Calculated properties

CaPd2Be2 [#139] by r²SCAN, from the optical spectrum → ħω_p (Drude) 5.31 eV